MACE-MPA-0 (machine-learned potential) run on Al₅Cd (#10) finished: ΔEf = 0.08 eV atom⁻¹
AM05 run on AuZn₃ (#187) finished: ΔEf = -0.08 eV atom⁻¹ [experiment: AuZn3 (Pm-3n): formation enthalpy -93.8 kJ/mol (298 K)]
r2SCAN+rVV10 run on Bi₂STe₂ (#160) (remark: doubtful: it includes the strain energy of another functional's geometry) finished: ΔEf = -0.30 eV atom⁻¹
SevenNet-0 (machine-learned potential) run on MgO (magnesia) (remark: doubtful: it includes the strain energy of another functional's geometry) finished: ΔEf = -2.72 eV atom⁻¹ [experiment: formation enthalpy -601.6 kJ/mol (298 K, microcrystal)]
SevenNet-l3i5+D3(BJ) (machine-learned potential) run on Zn3In2S6 (P3m1) finished: ΔEf = -0.72 eV atom⁻¹
DFT-PBEsol run on Al₂CuRh (#99) finished: ΔEf = -0.49 eV atom⁻¹
PBE+D3(BJ) run on CdO₂Sn (#6) finished: ΔEf = -1.13 eV atom⁻¹
SevenNet-l3i5 (machine-learned potential) run on AlSbV₆ (#200) finished: ΔEf = -0.17 eV atom⁻¹